DFT results

ZnO (P63mc), O vacancy at the I2 stacking fault on (0001), charge 0
functional: PBEsol on r2SCAN geometries
remark: not checked against measurements
ΔE_seg (site adjacent to the fault plane, nearest position, negative = segregation favored): -0.013 eV
minimum segregation energy among sites near the fault, negative if attractive: -0.014 eV

Sn_Si in CoSi(100) (Co/Si-terminated, site depth 0.6 Å), Sn relaxes off the site
functional: RPBE on rescaled rev-vdW-DF2 geometries
remark: the same calculation in rev-vdW-DF2 missed its lab check on pure metals
solute segregation energy (zero at the corresponding site 4.4 Å deep, negative where this site is more stable): -1.55 eV

cadmium sulfide (P6_3mc, No. 186), cobalt on a cadmium site at an I2-type (0001) stacking fault, charge 0
functional: PBEsol on r2SCAN geometries
remark: not checked against measurements
ΔE_seg (site adjacent to the fault plane, nearest position, negative = segregation favored): -0.025 eV

Ru (P63/mmc), Sn on Ru's site at the I2 stacking fault on (0001)
functional: PBEsol on r2SCAN geometries
remark: not checked against measurements; the reference site may not be converged
ΔE_seg (site adjacent to the fault plane, nearest position, negative = segregation favored): -0.796 eV

iridium (Fm-3m, No. 225), substitutional Ru on the Ir site at the (111) intrinsic stacking fault
functional: PBEsol on r2SCAN geometries
remark: not checked against measurements
ΔE_seg (site adjacent to the fault plane, nearest position, negative = segregation favored): -0.074 eV

W in place of one Si atom 1.4 Å below the Si-terminated MnP-type RhSi(011) surface, axes b < a < c
functional: RPBE on rescaled rev-vdW-DF2 geometries
remark: the same calculation in rev-vdW-DF2 missed its lab check on pure metals; a whole plane shifted sideways, so it may depend on the slab's size; reference state: a whole plane shifted sideways, so it may depend on the slab's size
solute segregation energy (zero at the corresponding site 4.2 Å deep, negative where this site is more stable): -0.16 eV

silicon carbide (P6_3mc, No. 186), substitutional Se on the Si site at the (4,1) stacking fault on the (0001) plane, 4H polytype, Zhdanov numbers counted towards the Si face, charge 0
functional: HSE06 on r2SCAN geometries (VASP)
remark: not checked against measurements; a lower structure may be missing
E_seg (site nearest the SF plane vs. bulk k site, negative = bound): 0.052 eV
segregation energy at the most favorable site near the fault (relative to the bulk cubic site, negative if bound): -0.014 eV

molybdenum disilicide (I4/mmm, No. 139), substitutional Ga on the Mo site at a stacking fault on the (110) plane, with a shift of 1/4[1-11]
functional: RPBE on r2SCAN geometries
remark: not checked against measurements
ΔE_seg (site adjacent to the fault plane, nearest position, negative = segregation favored): 0.119 eV
minimum segregation energy among sites near the fault, negative if attractive: -0.180 eV

InN (P63mc), Te on N's site at the inversion domain boundary of the type IDB* on (10-10), charge +1
functional: PBEsol on r2SCAN geometries
remark: not checked against measurements
ΔE_seg (site adjacent to the fault plane, nearest position, negative = segregation favored): 0.038 eV
minimum segregation energy among sites near the fault, negative if attractive: -0.066 eV

Ta (Im-3m), Y on Ta's site at the top of the slip by 1/2[1-11] on (110)
functional: PBEsol on r2SCAN geometries
remark: not checked against measurements
ΔE_seg (site adjacent to the fault plane, nearest position, negative = segregation favored): -0.535 eV

copper (Fm-3m, No. 225), substitutional Ta on the Cu site at the maximum of the generalized stacking fault energy (GSFE) curve for 1/2[1-10] slip on the (110) plane
functional: RPBE on r2SCAN geometries
remark: not checked against measurements; the reference site may not be converged
ΔE_seg (site adjacent to the fault plane, nearest position, negative = segregation favored): 0.058 eV
minimum segregation energy among sites near the fault, negative if attractive: -0.133 eV

single Mg-for-Si substitution 0.6 Å beneath the terminating Ni layer of δ-Ni2Si(100), axes b < a < c
functional: BEEF-vdW on rescaled rev-vdW-DF2 geometries
remark: the same calculation in rev-vdW-DF2 missed its lab check on pure metals
solute segregation energy (zero at the corresponding site 3.5 Å deep, negative where this site is more stable): -0.05 eV

Hf_Ni in NiSi2(111) (Si-terminated, site depth 0.7 Å)
functional: rev-vdW-DF2
remark: this method missed its lab check on pure metals; reference state: a whole plane shifted sideways, so it may depend on the slab's size; reference state: metastable, as a structure with a displaced host atom lies lower
solute segregation energy (zero at the corresponding site 3.8 Å deep, negative where this site is more stable): -1.37 eV

zirconium (P6_3/mmc, No. 194), chromium on a zirconium site at an I2-type (0001) stacking fault
functional: r2SCAN meta-GGA
remark: not checked against measurements
ΔE_seg (site adjacent to the fault plane, nearest position, negative = segregation favored): -0.034 eV
minimum segregation energy among sites near the fault, negative if attractive: -0.152 eV

Ag (Fm-3m), Bi on Ag's site at the intrinsic stacking fault on (111)
functional: PBEsol on rescaled r2SCAN geometries (VASP)
remark: not checked against measurements
ΔE_seg (site adjacent to the fault plane, nearest position, negative = segregation favored): -0.079 eV

BN (F-43m), As on N's site at the intrinsic stacking fault on (111), charge 0
functional: r2SCAN meta-GGA
remark: not checked against measurements
ΔE_seg (site adjacent to the fault plane, nearest position, negative = segregation favored): -0.235 eV
change in fault energy per 1% of sites, estimated for a dilute random solid solution: -2.2 mJ/m²

germanium (Fd-3m, No. 227), Na interstitial at the (111) intrinsic stacking fault, charge +1
functional: PBEsol on rescaled r2SCAN geometries (VASP)
remark: not checked against measurements
defect–fault interaction energy at the energetically preferred fault site, negative if attractive: -0.524 eV

gallium nitride (P6_3mc, No. 186), Si_Ga at the (10-10) IDB* inversion domain boundary, charge +1
functional: PBEsol on r2SCAN geometries
remark: not checked against measurements
ΔE_seg (site adjacent to the fault plane, nearest position, negative = segregation favored): -0.016 eV
minimum segregation energy among sites near the fault, negative if attractive: -0.174 eV

Al (Fm-3m), Ge on Al's site at the intrinsic stacking fault on (111)
functional: r2SCAN (VASP)
remark: not checked against measurements
ΔE_seg (site adjacent to the fault plane, nearest position, negative = segregation favored): -0.070 eV

molybdenum (Im-3m, No. 229), P_Mo at the (112) CTB
functional: r2SCAN meta-GGA
remark: not checked against measurements
ΔE_seg (site adjacent to the fault plane, nearest position, negative = segregation favored): -0.147 eV
minimum segregation energy among sites near the fault, negative if attractive: -0.458 eV

gallium arsenide (F-43m, No. 216), substitutional Zr on the Ga site at the (111) intrinsic stacking fault, charge +1
functional: HSE06 on r2SCAN geometries (VASP)
remark: not checked against measurements; uncertain by about 0.005 eV from the potential step across the fault
dopant segregation energy at the site closest to the fault plane, taken from the side of the polar fault with the lower dopant energy, negative values meaning segregation is favored: -0.155 eV

tungsten disilicide (I4/mmm, No. 139), substitutional In on the Si site at a stacking fault on the (110) plane, with a shift of 1/4[1-11]
functional: PBEsol on r2SCAN geometries
remark: not checked against measurements
ΔE_seg (site adjacent to the fault plane, nearest position, negative = segregation favored): -0.081 eV

indium antimonide (F-43m, No. 216), substitutional Ge on the Sb site at the (111) intrinsic stacking fault, charge -1
functional: r2SCAN (VASP)
remark: not checked against measurements; uncertain by about 0.005 eV from the potential step across the fault
dopant segregation energy at the site closest to the fault plane, taken from the side of the polar fault with the lower dopant energy, negative values meaning segregation is favored: 0.040 eV
minimum segregation energy over sites near the planar fault, for the side of the polar fault on which the defect has the lower energy, negative if bound to the fault: 0.012 eV

aluminum nitride (P6_3mc, No. 186), interstitially incorporated lithium at the prismatic fault with (11-20) habit plane, with a shift of 1/2[1-101], charge +1
functional: HSE06 on r2SCAN geometries
remark: not checked against measurements
defect–fault interaction energy at the energetically preferred fault site, negative if attractive: -1.097 eV

W (Im-3m), Pd on W's site at the top of the slip by 1/2[1-11] on (110)
functional: RPBE on r2SCAN geometries
remark: not checked against measurements; the reference site may not be converged
ΔE_seg (site adjacent to the fault plane, nearest position, negative = segregation favored): -1.061 eV

silicon (Fd-3m, No. 227), Ga_Si at the (111) extrinsic stacking fault, charge 0, with its carrier, as in a heavily doped crystal
functional: PBEsol on rescaled r2SCAN geometries (VASP)
remark: not checked against measurements
ΔE_seg (site adjacent to the fault plane, nearest position, negative = segregation favored): -0.065 eV
minimum segregation energy among sites near the fault, negative if attractive: -0.080 eV

Au (Fm-3m), Fe on Au's site at the coherent twin boundary on (111)
functional: PBEsol on r2SCAN geometries
remark: not checked against measurements
ΔE_seg (site adjacent to the fault plane, nearest position, negative = segregation favored): 0.064 eV
minimum segregation energy among sites near the fault, negative if attractive: 0.022 eV

scandium trialuminide (Pm-3m, No. 221), Hf_Sc at the (111) CTB
functional: RPBE on r2SCAN geometries
remark: not checked against measurements; the reference site may not be converged
ΔE_seg (site adjacent to the fault plane, nearest position, negative = segregation favored): 0.053 eV
minimum segregation energy among sites near the fault, negative if attractive: 0.040 eV

Rh (Fm-3m), Ca on Rh's site at the intrinsic stacking fault on (111)
functional: r2SCAN meta-GGA
remark: not checked against measurements
ΔE_seg (site adjacent to the fault plane, nearest position, negative = segregation favored): -0.256 eV

ZnTe (F-43m), Mg on Zn's site at the coherent twin boundary on (111), a rotation twin, charge 0
functional: r2SCAN meta-GGA
remark: not checked against measurements
ΔE_seg (site adjacent to the fault plane, nearest position, negative = segregation favored): -0.014 eV
change in fault energy per 1% of sites, estimated for a dilute random solid solution: -0.2 mJ/m²

titanium (P6_3/mmc, No. 194), rhenium on a titanium site at an I2-type (0001) stacking fault
functional: r2SCAN meta-GGA
remark: not checked against measurements; a lower structure may be missing
ΔE_seg (site adjacent to the fault plane, nearest position, negative = segregation favored): -0.178 eV

InP (F-43m), P vacancy at the antiphase boundary on (110), after sliding sideways from the ideal structure, charge +1
functional: r2SCAN meta-GGA
remark: not checked against measurements
ΔE_seg (site adjacent to the fault plane, nearest position, negative = segregation favored): -0.613 eV